First-principles data

Within DFT (PBE), orthorhombic Rb2CoS2 (Ibam, #72) is found to have a largest local moment of 1.94 μ_B, a saturation magnetization of 0.00 T and an energy of the lowest non-ferromagnetic order relative to the ferromagnetic state of -93 meV per magnetic atom.
Within r2SCAN+U, FeClF2 (I41/amd) is found to have a V/N of 19.8 A^3/atom.
triclinic Mn3Se4 (P-1, #2) was studied in DFT (r2SCAN), where its ρ equals 5.38 g cm⁻³, its atomisation energy per atom equals 3.63 eV atom⁻¹ and its electronic DOS g(EF) equals 0.111 per eV per atom.
Within a test of r2SCAN+U's magnetic order (no splitting calculated), orthorhombic Mn5H2F8 (Pmn21, #31) is found to have a mean AM spin splitting at the HSE06 level of 0.000 eV.
rhombohedral EuSiF6 (R-3, #148) was studied in DFT (PBE), where its ρ equals 3.58 g cm⁻³, its ΔE vs. competing phases equals -44 meV atom⁻¹ and its atomisation energy per atom equals 5.10 eV atom⁻¹.
trigonal MgIn2S4 (magnesium thioindate) (P-3m1, #164) was studied in DD-r2SCANH with spin-orbit coupling, where its DD-r²SCANH Eg(min. direct) − Eg(fundamental) equals 0.00 eV.
tetragonal Bi4Au2O9 (P-421c, #114) was studied in hybrid DFT (HSE06), where its theoretical band gap equals 2.10 eV.
Within r2SCAN+rVV10, trigonal Na3LaBi2 (P-3m1, #164) is found to have a ρ of 5.91 g cm⁻³ and an atomisation energy per atom of 2.85 eV atom⁻¹.
orthorhombic B3Se2S3I (Pnma, #62) (non-spin-polarized) was studied in r2SCAN+rVV10, where its formation energy per atom equals -0.29 eV atom⁻¹.
rhombohedral In2SnBr6 (R3, #146) was studied in r2SCAN+rVV10, where its magnetization M equals 0.00 Bohr magnetons per atom.
Within r2SCAN+rVV10, cubic Cs2NiGeCl6 (Fm-3m, #225) is found to have a largest local moment of 1.54 μ_B, a saturation magnetization of 0.00 T and an energy of the lowest non-ferromagnetic order relative to the ferromagnetic state of -47 meV per magnetic atom.
Within DFT (r2SCAN), orthorhombic CsPbZrF7 (Cmcm, #63) is found to have a ρ of 4.92 g cm⁻³, a ΔE vs. competing phases of 14 meV atom⁻¹ and an atomisation energy per atom of 4.98 eV atom⁻¹.
When NbBO4 (I41/amd) is measured, the density is 5.27 g/cm³ (zircon type, X-ray density). Within hybrid DFT (HSE06), zircon-type NbBO4 is found to have a theoretical minimum vertical gap between the valence and conduction bands of 4.33 eV, a ρ of 5.29 g cm⁻³ and a ΔE vs. competing phases of -33 meV atom⁻¹.
triclinic Cr3O4 (trichromium tetroxide) (P-1, #2) was studied in hybrid DFT (HSE06), where its theoretical minimum vertical gap between the valence and conduction bands equals 4.00 eV and its ρ equals 4.82 g cm⁻³.
Within DFT (PBE), cubic ScRhPd6 (Fm-3m, #225) is found to have a formation energy per atom of -0.41 eV atom⁻¹.
Within r2SCAN+rVV10, RbNaO (R-3m) is found to have a ρ of 3.31 g cm⁻³, a ΔE vs. competing phases of 66 meV atom⁻¹ and an atomisation energy per atom of 2.81 eV atom⁻¹.
rhombohedral Mn2ScTaO6 (R3, #146) was studied in hybrid DFT (HSE06), where its theoretical band gap equals 4.22 eV.
Within DFT (r2SCAN), rhombohedral Cs4Al6O11 (R-3m, #166) is found to have a formation energy per atom of -2.71 eV atom⁻¹.
rhombohedral Li4AgF5 (R-3m, #166) was studied in r2SCAN+rVV10, where its formation energy per atom equals -2.78 eV atom⁻¹.
cubic GaTa4Te4Se4 (F-43m, #216) was studied in DFT (PBE), where its magnetization M equals 0.00 Bohr magnetons per atom.
trigonal K2Li3InTe4 (P-3m1, #164) was studied in HSEsol, where its V/N equals 30.5 A^3/atom.
hexagonal KYbLuF6 (P-6, #174) was studied in the free ion's multiplets, where its effective magnetic moment of the free f ion at room temperature equals 0.00 μ_B.
Within DFT (r2SCAN), Pd4CuZn3 (P4/mmm) (no spin) is found to have a ρ of 10.36 g cm⁻³, an atomisation energy per atom of 3.59 eV atom⁻¹ and an electronic DOS g(EF) of 0.218 per eV per atom.
monoclinic MnCoGe2 (P21, #4) was studied in DFT (r2SCAN), where its largest local moment equals 2.75 μ_B, its saturation magnetization equals 0.00 T, its absolute value of the spin polarization at EF equals 0.0 % and its energy of the lowest non-ferromagnetic order relative to the ferromagnetic state equals -17 meV per magnetic atom.